Computed values

Q: What does harmonic transition-state theory on RPBE//rev-vdW-DF2 give for H abstraction from CH3CH(CH3)OH* forming CH3CH(CH2)OH* and H* on Ir(111) functionalized with 3.1 acac per nm² (1.61 nm² cell, acac: acetylacetonate) (remark: the layer has a lower arrangement that the search missed; the layer rearranges into a higher form than its reference, and a lower one may exist; the search may have missed a lower arrangement of the layer; may be too fast, as any rise to the separated fragments isn't counted; the reactant is unbound in this method, so this means little)?
A: The log10 of the forward rate constant in s⁻¹ (200 °C) is -2.1, the log10 of the forward rate constant in s⁻¹ (300 °C) is 0.4 and the log10 of the forward rate constant in s⁻¹ (400 °C) is 2.1.